Computed values

HSE06 ΔSCF on r2SCAN+rVV10 geometries predicts that a surface Ga atom (bonded to 5 O; 1.8 Å below the surface's top heavy atom) of amorphous InGaZnO4 with 6.9 OH per nm² (remark: its lab check passed, but had no case like this; one small patch, and a learned potential made the glass; the surface is metastable, as it has a lower form; its calibration, in a metal, may not carry over) has a core-level Ga 2p3/2 binding energy (from the vacuum level, calibrated to one measured line) of 1122.42 eV.